Computed values

- Ir4Rh4Zn4Al3In (P-42m): r2SCAN+SOC (remark: doubtful: it includes the strain energy of another functional's geometry) energy of mixing ΔE_mix (reference states: IrRhZnAl and IrRhZnIn, both in space group P-43m) 17.87 meV per atom